Simulation summary

When InAlI3 (space group P21/c) is calculated with DFT-r2SCAN, the density is 4.17 g/cm³, the energy above competing phases is 27 meV/atom and the cohesive energy is 2.59 eV/atom.
When rhombohedral FeO24Sc15 (space group R-3) is calculated with DFT-r2SCAN, the density is 3.92 g/cm³, the energy above competing phases is 10 meV/atom and the cohesive energy is 7.04 eV/atom.
When Ta2Nb3V2B4C4 (space group Immm) is calculated with DFT-r2SCAN, the density is 9.01 g/cm³, the cohesive energy is 7.44 eV/atom and the states at Fermi level is 0.187 per eV per atom.
We ran DFT-r2SCAN on tetragonal CaHfN2 (space group I4_1/amd) and found that its density is 7.95 g/cm³ and its cohesive energy is 6.21 eV/atom.
When monoclinic As15CdGa15Po (space group Cm) is calculated with HSEsol, the density is 5.61 g/cm³ and the energy above competing phases is 53 meV/atom.
We ran r2SCAN+rVV10 on Sc4Bi3Te (space group Cmmm) and found that its density is 7.36 g/cm³, its energy above competing phases is 13 meV/atom, its cohesive energy is 4.36 eV/atom and its states at Fermi level is 0.31 per eV per atom.
When Na2BaMg(PO4)2 (space group P-3) is calculated with DFT-r2SCAN, the density is 3.90 g/cm³, the energy above competing phases is -28 meV/atom and the cohesive energy is 5.34 eV/atom.
We ran DFT-r2SCAN on Al2SiO4F2 (space group Pnma) and found that its density is 3.56 g/cm³, its energy above competing phases is -46 meV/atom and its cohesive energy is 6.20 eV/atom. Experiment gives it a density of 3.53 g/cm³ (topaz, 298 K).
We ran DFT-r2SCAN on D019 Ir3W (space group P6_3/mmc) and found that its density is 21.86 g/cm³, its energy above competing phases is -65 meV/atom, its cohesive energy is 7.70 eV/atom and its states at Fermi level is 0.50 per eV per atom.
We ran r2SCAN+rVV10 on hexagonal Nb3Se6Ti (space group P6_322) and found that its density is 6.51 g/cm³, its energy above competing phases is -20 meV/atom, its cohesive energy is 5.32 eV/atom and its states at Fermi level is 0.06 per eV per atom.
We ran DFT-r2SCAN on Sc4TeSe4 (space group I4/m) and found that its density is 4.93 g/cm³, its energy above competing phases is 31 meV/atom, its cohesive energy is 4.98 eV/atom and its states at Fermi level is 0.41 per eV per atom.
When NaHf2TaN4 (space group P63/mmc) is calculated with DFT-r2SCAN, the density is 10.76 g/cm³, the energy above competing phases is 33 meV/atom and the cohesive energy is 6.67 eV/atom.
When cubic As10Ga13Rb3 (space group Pm-3) is calculated with DFT-r2SCAN, the density is 5.05 g/cm³, the energy above competing phases is 58 meV/atom, the cohesive energy is 3.00 eV/atom and the states at Fermi level is 0.03 per eV per atom.
We ran DFT-r2SCAN on CsRa2Nb3O10 (space group P4/mmm) and found that its density is 6.60 g/cm³, its energy above competing phases is 9 meV/atom and its cohesive energy is 6.19 eV/atom.
When tetragonal NbO4Ru (space group P-42_1m) is calculated with DFT-r2SCAN, the density is 6.43 g/cm³ and the cohesive energy is 6.14 eV/atom.
We ran DFT-r2SCAN on rhombohedral O9Ru2Sr3 (space group R-3m) and found that its density is 5.83 g/cm³, its energy above competing phases is 7 meV/atom, its cohesive energy is 5.13 eV/atom and its states at Fermi level is 0.41 per eV per atom.
We ran DFT-r2SCAN on BiCuCl2F2 (space group C2/c) and found that its density is 5.09 g/cm³, its energy above competing phases is 115 meV/atom and its cohesive energy is 3.24 eV/atom.
When trigonal Cs5Pd7Sc5Te19 (space group P3m1) is calculated with r2SCAN+rVV10, the density is 6.34 g/cm³, the energy above competing phases is 62 meV/atom, the cohesive energy is 3.81 eV/atom and the states at Fermi level is 0.31 per eV per atom.
We ran r2SCAN+rVV10 on orthorhombic Cl2Cs2K2PdTe2 (space group Cmmm) and found that its density is 4.36 g/cm³ and its cohesive energy is 3.26 eV/atom.
We ran DFT-r2SCAN on Zr37N38 (space group R-3) and found that its density is 7.10 g/cm³, its energy above competing phases is 10 meV/atom, its cohesive energy is 7.16 eV/atom and its states at Fermi level is 0.29 per eV per atom.
When tetragonal BePt8 (space group I4/mmm) is calculated with DFT-r2SCAN, the density is 19.75 g/cm³, the cohesive energy is 5.61 eV/atom and the states at Fermi level is 0.796 per eV per atom.
We ran DFT-r2SCAN on Li8Ti18N27 (space group P-31m) and found that its density is 4.13 g/cm³, its energy above competing phases is 63 meV/atom, its cohesive energy is 5.83 eV/atom and its states at Fermi level is 0.15 per eV per atom.
When cubic BaCuSi (space group P2_13) is calculated with DFT-PBEsol, the density is 5.46 g/cm³ and the states at Fermi level is 0.48 per eV per atom.
When monoclinic AsO5Ta (space group C2) is calculated with DFT-r2SCAN, the density is 5.28 g/cm³, the energy above competing phases is 22 meV/atom and the cohesive energy is 5.78 eV/atom.
We ran DFT-r2SCAN on monoclinic Al3N6Pm8 (space group P2/m) and found that its density is 6.93 g/cm³, its energy above competing phases is 51 meV/atom and its states at Fermi level is 0.25 per eV per atom.
When trigonal Ca2Sb6Th3Y (space group P-31m) is calculated with DFT-r2SCAN, the density is 6.64 g/cm³, the energy above competing phases is 110 meV/atom, the cohesive energy is 4.58 eV/atom and the states at Fermi level is 0.40 per eV per atom.
When tetragonal Al4SnTe4 (space group I-4) is calculated with r2SCAN+rVV10, the density is 4.39 g/cm³, the energy above competing phases is -2 meV/atom and the cohesive energy is 3.56 eV/atom.
We ran DFT-r2SCAN on orthorhombic Al2IrY (space group Cmcm) and found that its density is 7.30 g/cm³, its energy above competing phases is 37 meV/atom, its cohesive energy is 5.54 eV/atom and its states at Fermi level is 0.59 per eV per atom.
We ran r2SCAN+rVV10 on orthorhombic Na3TaTe4 (space group Pmn2_1) and found that its density is 4.66 g/cm³, its energy above competing phases is 37 meV/atom and its cohesive energy is 3.47 eV/atom.
We ran DFT-r2SCAN on orthorhombic Pt2Zr (space group Pnma) and found that its density is 15.55 g/cm³, its energy above competing phases is 60 meV/atom, its cohesive energy is 6.78 eV/atom and its states at Fermi level is 0.30 per eV per atom.
When tetragonal CuPt5 (space group I4/mmm) is calculated with DFT-r2SCAN, the density is 19.54 g/cm³, the energy above competing phases is 9 meV/atom, the cohesive energy is 5.48 eV/atom and the states at Fermi level is 1.06 per eV per atom.
When monoclinic BaCuSi2ThZn (space group P2_1/m) is calculated with DFT-r2SCAN, the density is 6.60 g/cm³, the energy above competing phases is 23 meV/atom, the cohesive energy is 4.34 eV/atom and the states at Fermi level is 0.55 per eV per atom.